First-principles data

amorphous InGaZnO4 generated with a cooling rate of 3 K/ps, O atom (bonded to 1 In, 2 Ga and 1 Zn; 3.41 Å from the defect) at an O vacancy (charge +2; the missing O was bonded to 3 In and 1 Zn; nearest metals In at 2.2 Å, In at 2.3 Å, In at 2.6 Å, Zn at 2.7 Å and Ga at 3.1 Å) / r2SCAN (remark: not checked against measurements; a learned potential made the glass; without the cell's charged background, about 0.2 eV higher per unit of positive charge; with the core hole its sign may differ) / initial-state O 1s core-level shift (CLS) from the mean O binding energy in the defect-free film: -0.05 eV / ΔEB(O 1s, initial state) with respect to the same site in the defect-free cell: 0.20 eV